{"formula": "GaAl2AsSb2", "sg": "Imm2", "case": "at 6 GPa", "xc": "HSE06@PBE", "theoretical direct band gap [eV]": 1.508}
{"formula": "Al2GeV", "sg": "P4/mmm", "xc": "r²SCAN", "density of states within about 0.2 eV of the Fermi energy [states/eV per atom]": 0.511, "mean carrier speed at the Fermi energy [10⁵ m/s]": 4.702, "spin polarization near the Fermi level [%]": -3.14, "largest single-site spin moment (m_max) [Bohr magnetons]": 1.493}